Simulation summary

compound & symmetry & theory & heat of formation [eV per atom] \\
\hline
Nd$_3$Ru$_4$Ge$_{13}$ & Pm$\bar{3}$n & r2SCAN & -0.4 \\
La$_2$CuGa & Fm$\bar{3}$m & r2SCAN & -0.4 \\
Cs3 F7 Th1 & Cm, monoclinic & r2SCAN & -3.7 \\
Ir1 Li4 O6 Zr1 & C2, monoclinic & r2SCAN & -2.2 \\